Formula; Space group; Theory; Formation energy [eV per atom]
monoclinic Co2IrNi; P2_1/m, No. 11; PET-OMat-S (machine-learned potential); 0.03